| Formula | Symmetry | measured | Theory | Heat of formation [eV atom⁻¹] |
|---|---|---|---|---|
| MoLiCsO<sub>4</sub> | I-4, tetragonal | - | r²SCAN+rVV10 | -2.3 |
| CrHgF<sub>8</sub> | R-3, rhombohedral | - | r²SCAN+rVV10 | -1.9 |
| PbPdC<sub>4</sub>N<sub>4</sub> | P2/c, monoclinic | - | r²SCAN+rVV10 | 0.3 |
| NaInO2 | R-3m | - | r2SCAN meta-GGA | -1.9 |
| Tl<sub>2</sub>Pd<sub>3</sub>Se<sub>2</sub> | R-3m, rhombohedral | - | r²SCAN+rVV10 | -0.4 |
| Sn<sub>2</sub>ScCsO<sub>6</sub> | Immm, orthorhombic | - | r²SCAN+rVV10 | -2.4 |
| ordered Ta<sub>0.5</sub>Nb<sub>0.5</sub>C | P6<sub>3</sub>/mmc, hexagonal | - | r2SCAN meta-GGA | -0.6 |
| SnNb<sub>12</sub>GeSb<sub>2</sub> | Fm-3, cubic | - | r2SCAN meta-GGA | -0.3 |
| Y2NH2 | P-3m1 | - | GGA-PBEsol | -1.2 |
| NaTcO4 | I-42m | - | r2SCAN meta-GGA | -1.7 |
| Mo<sub>3</sub>ScC<sub>3</sub> | Pm-3m, cubic | - | r2SCAN meta-GGA | -0.2 |
| TlCsBr<sub>2</sub>F<sub>2</sub> | P4/mmm, tetragonal | - | r2SCAN meta-GGA | -1.7 |
| AlNi<sub>6</sub>Nb | P6<sub>3</sub>/mmc, hexagonal | - | r2SCAN meta-GGA | -0.3 |
| ordered Mg<sub>0.75</sub>Cd<sub>0.25</sub> | I4/mmm, tetragonal | Mg3Cd (DO19, P63/mmc): formation enthalpy -22.6 kJ/mol, or -0.0585 eV/atom | r2SCAN meta-GGA | 0.0 |
| SrZn2Ge2O7 | Cmcm | - | r2SCAN meta-GGA | -2.1 |
| nitratine (NaNO<sub>3</sub>) | R-3c, rhombohedral | formation enthalpy -466.68 kJ/mol (298 K) | r²SCAN+rVV10 | -1.1 |
| NaSbO3 | R-3c | - | r2SCAN meta-GGA | -1.7 |
| FeRbCs<sub>2</sub>F<sub>6</sub> | Fm-3m, cubic | - | r²SCAN+U | -3.0 |
| AgCu3TiSe4 | P-43m | - | r²SCAN+rVV10 | -0.5 |
| BaPtH2 | P4/mmm | - | r2SCAN meta-GGA | -0.6 |
| In<sub>3</sub>CsO<sub>5</sub> | Pmmm, orthorhombic | - | r2SCAN meta-GGA | -1.7 |
| AlIn<sub>4</sub>CsTe<sub>8</sub> | C2/m, monoclinic | - | r²SCAN+rVV10 | -0.5 |
| K<sub>2</sub>MoO<sub>6</sub>Te | R3m, rhombohedral | - | r2SCAN meta-GGA | -1.9 |
| SrCs<sub>2</sub>I<sub>4</sub> | I4/mmm, tetragonal | - | r²SCAN+rVV10 | -1.8 |
| PdCs<sub>2</sub>I<sub>2</sub>Cl<sub>4</sub> | I4/mmm, tetragonal | - | r2SCAN meta-GGA | -1.3 |
| Na4IBr3 | Pm-3m | - | r2SCAN meta-GGA | -1.7 |
| Lu<sub>2</sub>Te | R-3m, rhombohedral | - | r²SCAN+rVV10 | -0.7 |
| PbZnGeO4 | Cc | - | r2SCAN meta-GGA | -1.6 |
| Ba<sub>3</sub>TiO<sub>6</sub> | P4/mmm, tetragonal | - | r2SCAN meta-GGA | -2.9 |
| ZrCl<sub>3</sub> | P6<sub>3</sub>/mcm, hexagonal | ZrCl3 (phase not stated): formation enthalpy -179 kcal/mol (single crystal, 298.15 K) | r²SCAN+rVV10 | -2.1 |
| CdSrSe<sub>2</sub> | P3m1, trigonal | - | r2SCAN meta-GGA | -1.4 |
| Al<sub>4</sub>Zn<sub>6</sub>Pt<sub>5</sub>Mg<sub>5</sub> | I-4, tetragonal | - | r2SCAN meta-GGA | -0.5 |